Calculated properties

| formula | system | method | remark | energy of the saddle point relative to the starting site (without zero-point energy) [eV] |
|---|---|---|---|---|
| F diffusion into the Mo(100) surface | the most weakly bound atom of an adsorbed layer of 10.1 F atoms/nm² (8 per cell), with the others left on the surface, from its most stable site up to 2.15 Å deep to that 2.15 to 4.3 Å deep | rev-vdW-DF2 | not checked against measurements; not the effective barrier, as the route passes a lower minimum that would trap the atom | 1.25 |
| outward migration of boron at the Co/Si-terminated (100) surface of CoSi | 1.3 B atoms/nm², from its most stable site 2.15 to 4.3 Å deep to that up to 2.15 Å deep | BEEF-vdW on rescaled rev-vdW-DF2 geometries | not checked against measurements; metastable, as a structure with a displaced host atom lies lower; the saddle leads to a state with a displaced host atom; not the effective barrier, as the route passes a lower minimum that would trap the atom | 0.15 |